Calculated properties

We ran SevenNet-0 (machine-learned potential) on PdPtNi2 in P4/mmm, No. 123 and found that its atomic volume is 13.4 Å³/atom.